DFT results

With DFT-HSE06, we obtain for a neutral Ta vacancy in TiTa2Mo5 (I4/mmm, no. 139) (simulation box of 32 atoms) a D(E) averaged from about 0.4 eV below to about 0.4 eV above EF of 0.669 states/eV per atom.